Simulation summary

| Crystal | Symmetry | Method | Distance to the next valence band [eV] |
|---|---|---|---|
| trigonal BaF6GaRb | P-31c | r²SCAN | 0.00 |